Formula	Space group	Method	Shortfall of the RPA's cohesive energy [eV per atom]
chalcopyrite beryllium silicon nitride	I4̄2d	derived from diffusion Monte Carlo on cohesion (with LDA's fixed nodes) and from the RPA on formation and cohesion (on r2SCAN's orbitals)	0.19
B₆As (boron subarsenide)	Pmna	derived from diffusion Monte Carlo on cohesion (with LDA's fixed nodes) and from the RPA on formation and cohesion (on r2SCAN's orbitals)	0.38
Sb₂B₉N₉	P321	derived from diffusion Monte Carlo on cohesion (with LDA's fixed nodes) and from the RPA on formation and cohesion (on r2SCAN's orbitals)	0.30
Be3Al2C3	R-3m	derived from diffusion Monte Carlo on cohesion (with LDA's fixed nodes) and from the RPA on formation and cohesion (on r2SCAN's orbitals)	0.25